Calculations on Ca<sub>2</sub>Au<sub>6</sub>Zn<sub>3</sub> in R-3c with r2SCAN yield an average partial charge on calcium by Bader partitioning of 1.50 e, an average partial charge on gold by Bader partitioning of -0.72 e and an average partial charge on zinc by Bader partitioning of 0.44 e.
With r2SCAN+rVV10, we obtain for Tl2PbHgCl6 in R3 an average partial charge on thallium by Bader partitioning of 0.78 e, an average partial charge on lead by Bader partitioning of 1.33 e, an average partial charge on mercury by Bader partitioning of 0.97 e and an average partial charge on chlorine by Bader partitioning of -0.64 e.
With r2SCAN, we obtain for Zr<sub>9</sub>S<sub>2</sub> in I4<sub>1</sub>/amd an average partial charge on zirconium by Bader partitioning of 0.39 e and an average partial charge on sulfur by Bader partitioning of -1.77 e.
With r2SCAN+rVV10, we obtain for BP<sub>4</sub>S<sub>3</sub>Br<sub>3</sub> in P2<sub>1</sub>/m an average partial charge on boron by Bader partitioning of 1.45 e, an average partial charge on phosphorus by Bader partitioning of 0.50 e, an average partial charge on sulfur by Bader partitioning of -0.61 e and an average partial charge on bromine by Bader partitioning of -0.54 e.